Calculated properties

bare Ir(111), C atom (bonded to O and 2 C) of intact adsorbed acetone, coverage 0.98 per nm²
functional: r2SCAN+rVV10
bond distance R(C–O): 1.24 Å
smallest bonded C–C distance: 1.48 Å
longest C–C bond length: 1.49 Å
perpendicular height above the outermost heavy atom of the adsorbate-free substrate: 3.2 Å

SiO$_{2}$ in non-crystalline form, reaction Si-O + HF → Si-F + H-O of one molecule with one Si-O bond, attack at the Si of one SiO4 unit, 1.65 Å bond picked for low final-state energy, leaving O shared by 2 Si with a bridging angle of 157°
functional: rev-vdW-DF2 on r2SCAN+rVV10 geometries
remark: the same calculation in r2SCAN+rVV10 missed its lab check on reaction energies; a learned potential made the glass
ΔE$_{r}$ with respect to the isolated gas molecule and the empty glass host (exothermic if < 0): -0.98 eV

NH$_{2}$OH binding to [Co(H$_{2}$O)$_{6}$]²⁺ in water (giving [Co(NH$_{2}$OH)(H$_{2}$O)$_{5}$]²⁺ + H$_{2}$O), ligand, in any protonation state: hydroxylamine
functional: ωB97M-V/C-PCM//B3LYP-D4 with no outer waters
remark: the same calculation in ωB97M-V/SMD missed its lab check
common logarithm of the equilibrium binding constant at 25 °C: 1.0

polar Pca2₁ orthorhombic HfO$_{2}$, stress-free, single domain, axis 1 the long one and 3 along the polarization as counted from fluorite
functional: GGA-PBEsol
remark: not checked against measurements
elastic stiffness constant C$_{44}$: 92 GPa
elastic stiffness constant C$_{55}$: 93 GPa
elastic stiffness constant C$_{66}$: 135 GPa

a-InGaZnO (In:Ga:Zn = 5:1:6), O atom (bonded to 2 In and 1 Zn; 2.87 Å from the defect) at an O vacancy holding two H (charge +2; as one H on metal and a hydroxyl; the missing O was bonded to 3 In; nearest metals In at 2.0 Å, In at 2.3 Å, In at 2.6 Å, In at 2.9 Å and In at 3.3 Å)
functional: r²SCAN
remark: such values missed their lab check; a learned potential made the glass
¹⁷O quadrupolar coupling constant C_Q: 4.89 MHz
quadrupolar asymmetry parameter η$_{Q}$: 0.57

slab model of the orthorhombic Pca21 Hf$_{0.5}$Zr$_{0.5}$O$_{2}$ (011) surface (free-standing, 8 cation layers), polar axis: c, ordering: alternate Hf and Zr planes, adsorbate loading per face: 3 H$_{2}$O per 37 Å²
functional: one-shot HSE06 on r2SCAN+rVV10 orbitals and geometries
remark: not checked against measurements
bulk energy of the parent phase with respect to monoclinic P21/c bulk: 66.1 meV per cation

SiICH3 adsorbed on Si-terminated tetragonal WSi2(112)
functional: r2SCAN+rVV10//rev-vdW-DF2
remark: the same calculation in rev-vdW-DF2 missed its lab check
formation energy relative to CH$_{4}$(g), SiH$_{4}$(g), HI(g) and H$_{2}$(g): -1.60 eV

gas-phase reaction Hf(CH3O)(MeCp)2(CH3) → Hf(CH3O)(MeCp)2 + CH3
functional: PBE0-D3(BJ)
remark: not checked against measurements
Δ$_{r}$H(298 K): 263.6 kJ/mol
reaction entropy ΔS at T = 298 K and p = 1 bar: 170 J/(mol K)

hexagonal boron nitride, vacancy–H defect pair (V$_\text{N}$–H$_\text{i}$), at the measured lattice, charge -1, spin 1/2, about Cs symmetry, nucleus: B with 3 N at 1.44 to 1.47 Å, 2.67 Å from the atom with the most spin, mean of 2 alike
functional: DD-PBE0 on HSE06 geometries
isotropic ¹¹B hyperfine coupling constant: 1.77 MHz
A$_{dip}$(¹¹B) (A∥ = A$_{iso}$ + 2A_dip): 0.82 MHz
¹¹B quadrupolar coupling constant C$_{Q}$: 3.60 MHz
spin density integrated over the atom's Voronoi cell: 0.014 electrons

the reaction CH3CN* → CH3C* + N* on Al/Ni-terminated NiAl(110)
functional: optB88-vdW//rev-vdW-DF2
remark: the same calculation in rev-vdW-DF2 missed its lab check
activation energy (E$_{a}$) relative to the adsorbed reactant state: 1.47 eV
E$_{TS}$ relative to the gas-phase reactant: 0.40 eV

adsorbed MoCl$_{5}$ on tetragonal MoSi$_{2}$(112) (Si termination, 19.4 Mo/nm² preadsorbed), 1.24 nm² of surface per periodic cell
functional: r2SCAN+rVV10//rev-vdW-DF2
remark: the same calculation in rev-vdW-DF2 missed its lab check on clean surfaces; the surface itself rearranges; the layer rearranges into a lower form than its reference; an adsorbed state may be short-lived; it may split as it lands
ΔE$_{ads}$ (negative for stable adsorption): -8.96 eV

low-density amorphous InGaZnO$_{4}$ (4.75 g/cm³), Ga atom (neighbours O at 1.81, 1.84 and 1.92 Å; H at 1.63 Å; nearest metal Zn at 2.95 Å; 1.63 Å from the defect) at an O vacancy holding one H (charge +1; as H on metal; the missing O was bonded to 2 Ga and 1 Zn; nearest metals Zn at 2.0 Å, Ga at 2.5 Å, Ga at 3.3 Å, In at 3.6 Å and In at 3.7 Å)
functional: HSE06 on r2SCAN geometries
remark: such values missed their lab check; a learned potential made the glass; includes a lasting rearrangement of the glass
⁷¹Ga quadrupole coupling constant (C_Q): -20.4 MHz
quadrupolar asymmetry parameter η$_{Q}$: 0.80

the sublimation 1/2 Ga2(C4H7O3)2(Me)4(s) → GaC6H13O3(g) (C4H7O3 has SMILES COC(=O)C(C)[O-]), molecular crystal, space group P21/c, 2 formula units per primitive cell
functional: PBE0-D4//rev-vdW-DF2
remark: the same calculation in rev-vdW-DF2 missed its lab check on differences between like compounds
sublimation energy excluding zero-point and thermal contributions: 126.5 kJ/mol
heat of sublimation at 298 K: 119.2 kJ/mol

gas-phase reaction SiF3(NHtBu) → SiF3 + NHtBu
functional: a collision-limit estimate on ωB97M(2)//PBE0-D3(BJ)
remark: not checked against measurements
upper-bound log10 k(p→∞) at 200 °C, with k in s⁻¹: -33.1
upper-bound log10 k(p→∞) at 300 °C, with k in s⁻¹: -23.8
upper-bound log10 k(p→∞) at 400 °C, with k in s⁻¹: -17.4

amorphous In-Ga-Zn oxide (In:Ga:Zn = 3:1:2), O atom (neighbours Ga at 1.82 Å (which has 4 O), Zn at 1.91 Å (4 O), In at 2.13 Å (6 O)), defect-free, quenched sample 7
functional: r²SCAN
remark: not checked against measurements; a learned potential made the glass
initial-state O 1s core-level binding energy shift relative to the O average in the defect-free film: -0.10 eV

hexagonal Ta$_{4}$AlC$_{3}$ [P6$_{3}$/mmc], structure optimized with r2SCAN
functional: r2SCAN + SOC + Boltzmann transport with a constant mean free path
remark: not checked against measurements
orbital contribution to the transverse MR ratio (3-axis avg., B·λ = 100 T·nm): 3.7 %
orbital contribution to the transverse MR ratio (3-axis avg., B·λ = 1000 T·nm): 98 %
orbital Δρ/ρ (B ∥ I, three-axis average, Bℓ = 100 T nm): 0.57 %
orbital Δρ/ρ (B ∥ I, three-axis average, Bℓ = 1000 T nm): 9.1 %